[r2SCAN+rVV10] ZnBe3ReN5 [P21]: V/N = 9.5 Å³/atom
[DFT (r2SCAN)] Al2IrO6 (aluminum iridium oxide) [P4_2/mnm, tetragonal]: V/N = 9.5 Å³/atom
[DFT (r2SCAN)] Fe3N2 (iron nitride) [Pnma, orthorhombic]: V/N = 9.0 Å³/atom
[DFT (PBEsol)] CaBiF6 [P42/m]: V/N = 13.8 Å³/atom